r²SCAN predicts that Na8AuHg2 (C2/m) has a cell volume per atom of 28.1 A^3/atom. r²SCAN predicts that tetragonal HfZrRh intermetallic (P4/nmm, No. 129) has a cell volume per atom of 18.9 A^3/atom. r²SCAN predicts that tetragonal Sr₂MgRh₄P₃ (strontium magnesium rhodium phosphide) (P4̄m2, No. 115) has a cell volume per atom of 17.3 A^3/atom. r²SCAN gives monoclinic LaCm₂N₃ (C2/m, No. 12) a cell volume per atom of 16.8 A^3/atom. r²SCAN gives monoclinic AuC₂LaO₆ (C2/c, No. 15) a cell volume per atom of 14.5 A^3/atom. r²SCAN gives orthorhombic ZrTaIr₂ intermetallic (Amm2, No. 38) a cell volume per atom of 17.3 A^3/atom. r²SCAN+rVV10 gives monoclinic C₇H₁₁NO₇ (P2₁, No. 4) a cell volume per atom of 8.4 A^3/atom. r²SCAN+rVV10 predicts that trigonal CsTlTiI₆ (cesium thallium titanium iodide) (P312, No. 149) has a cell volume per atom of 47.9 A^3/atom. r²SCAN+rVV10 predicts that CsRbCuAs (P21/m) has a cell volume per atom of 31.9 A^3/atom. r²SCAN+rVV10 predicts that triclinic C₃₀H₂₂Co₂N₄O₁₀ (P1̄, No. 2) has a cell volume per atom of 8.9 A^3/atom. r²SCAN gives CoRu3 (Pmmn) a cell volume per atom of 12.8 A^3/atom. r²SCAN gives orthorhombic YRuIn₂ intermetallic (Cmcm, No. 63) a cell volume per atom of 21.8 A^3/atom. r²SCAN gives Sr2AcNpN4 (P2/m) a cell volume per atom of 18.1 A^3/atom. r²SCAN+rVV10 predicts that monoclinic C₆H₄Cl₂CuN₂S (P2₁/m, No. 11) has a cell volume per atom of 12.2 A^3/atom. r²SCAN gives tetragonal BaAu₂Si₂ (barium gold silicide) (I4/mmm, No. 139) a cell volume per atom of 21.3 A^3/atom. r²SCAN gives rhombohedral YSc₂ZrN₄ (yttrium scandium zirconium nitride) (R3m, No. 160) a cell volume per atom of 12.3 A^3/atom.